Simulation summary

crystal, space group, case, theory, remark, result
In3ScSe6Y2, C2/m, "Tl replacing In (site 2 of 2), sublattice concentration 1/12", DFT-r2SCAN, -, substitution energy -0.41 eV
Zr3In2Al, P4/mmm, "(110) surface, 4.4 Å film", DFT-HSE06, -, theoretical band gap 0.00 eV
Cs3FrH4O4, P1, -, DFT-HSE06, -, volume 19.8 Å³/atom
Al9Mn3Si, P63/mmc, "Ag replacing Mn, sublattice concentration 1/6", r2SCAN+rVV10, "doubtful: the moment doesn't fit the electron count, so bands are partly filled on this k-mesh", net spin moment of the cell 8.541 μB; largest spin moment on one atom 2.106 μB
Bi2O6W, Aea2, "Ti replacing W, sublattice concentration 1/4", DFT-r2SCAN, doubtful: the cell isn't fully relaxed, theoretical widest gap near the Fermi level 1.359 eV; theoretical gap between filled and empty levels 1.277 eV
Hg3Zn5S6Se2, P3m1, "Al substituting for Hg (site 3 of 3), 1 in 9", r2SCAN+SOC, doubtful: it includes the strain energy of another functional's geometry, substitution energy -1.08 eV
Ag7Al, Fm-3m, "Ge replacing Al, sublattice concentration 1/4", DFT-HSE06, -, substitution energy 0.70 eV
Hf3MgPd12, P4/mmm, "Au replacing Pd (site 1 of 5), sublattice concentration 1/24", N12, doubtful: it includes the strain energy of another functional's geometry, substitution energy -0.29 eV
Hf4CN3, P4/mmm, -, DFT-PBEsol, -, bulk modulus 275 GPa
Al2RhTa, P4/mmm, -, r2SCAN+SOC, -, density of states within about 0.2 eV of the Fermi level 0.294 states/eV per atom
TaTi8(110), I4/mmm, 6.1-Å-thick slab, HSEsol, -, density of states within about 0.2 eV of the Fermi level 1.374 states/eV per atom
roterbärite (BiCuPdSe3), -, "(001) facet, 6.7-Å-thick slab", DFT-HSE06, -, theoretical band gap 1.49 eV
Al5Cu, -, "slab cut parallel to the (110) plane, thickness ≈ 9 Å, indexed as {111} in the underlying cubic cell, In substituted for the outermost Al", HSEsol, doubtful, density of states within about 0.2 eV of the Fermi level 0.309 states/eV per atom
ZrTa3Al2C2, P3m1, -, vdW-DF3-opt2, doubtful: it includes the strain energy of another functional's geometry, formation energy -0.61 eV/atom
Hf2ZrS3Se3, R3, "V substituting for Zr, 1 in 4", HISS, -, theoretical gap between filled and empty levels 1.329 eV; net spin moment of the cell 1 μB; largest spin moment on one atom 1.158 μB
Ag4Cu, P4/mmm, "Mg substituting for Ag (site 5 of 5), 12.5% Mg", DFT (LDA), -, density of states within about 0.4 eV of the Fermi level 0.282 states/eV per atom
H2S2SeTh2, -, "Bi replacing Se in a sheet, sublattice concentration 1/4", r2SCAN+D4, -, net spin moment of the cell 1 μB; largest spin moment on one atom 0.395 μB
spinel CdIn2O4, Fd-3m, -, WC, -, theoretical band gap 0.97 eV
orthorhombic N2SiZn, -, "As replacing Si, sublattice concentration 1/8", DFT-HSE06, -, theoretical widest gap near the Fermi level 2.600 eV; theoretical gap between filled and empty levels 1.146 eV; net spin moment of the cell 1 μB; largest spin moment on one atom 0.244 μB
Ir3Rh2, I4/mmm, "Mn replacing Rh, sublattice concentration 1/10", DFT-HSE06, doubtful, substitution energy -0.80 eV
CrCuMn2O4F4, Immm, -, BEEF-vdW, doubtful: it includes the strain energy of another functional's geometry, formation energy -1.84 eV/atom
Bi2Sb2STe5, P-1, "Hf substituting for Sb, 1 in 6", rev-vdW-DF2, doubtful: it includes the strain energy of another functional's geometry, substitution energy -2.14 eV
AgFSrTe(100), P4/nmm, 10.7-Å-thick slab, PBEsol+D3(BJ), -, electron affinity 2.73 eV
Cs5F4H(110), I4/m, 13.4-Å-thick slab, DFT-HSE06, -, theoretical smallest direct gap 3.778 eV
Ir3Rh, -, "slab cut parallel to the (111) plane, ~9 Å thick", LDA (VWN), doubtful, density of states within about 0.2 eV of the Fermi level 1.141 states/eV per atom
BC3Cr8, C2, -, DFT-r2SCAN, -, density 7.208 g/cm³; mean distance to the nearest neighbour 2.117 Å; lattice constant a 4.121 Å; lattice constant b 14.15 Å; lattice constant c 4.170 Å; β of the conventional cell 118.7 °
ZrTiSnS6, -, "neutral Sn vacancy in a sheet, 36-atom cell, from the pure elements", DFT-r2SCAN, -, formation energy 2.90 eV
Al2OTi6(0001), P-3m1, 9.3-Å-thick slab, DFT-r2SCAN, -, work function 4.52 eV
Ba3Bi2S8, P-3m1, -, DFT-r2SCAN, -, formation energy -1.06 eV/atom
Pb2GeBr6, P-31m, "Sn substituting for Pb, 1 in 6", DFT-HSE06, doubtful: it includes the strain energy of another functional's geometry, substitution energy 0.64 eV
SnTa2(101), I4/mmm, 9.8-Å-thick slab, DFT-r2SCAN, -, density of states within about 0.2 eV of the Fermi level 0.858 states/eV per atom
IrMo2Rh, Pmm2, "neutral Mo antisite on the Rh site, 32 atoms per supercell, pure elements as reference", DFT-PBEsol, -, formation energy 1.48 eV